Q: What does r2SCAN meta-GGA give for PtHoGe (Pnma)?
A: The Ho 5d projected DOS at the Fermi level (states/eV per Ho atom) is 0.46, the Pt 5d projected DOS at the Fermi level (states/eV per Pt atom) is 0.23, the Ge 4s projected DOS at the Fermi level (states/eV per Ge atom) is 0.025 and the Ge 4p projected DOS at the Fermi level (states/eV per Ge atom) is 0.35.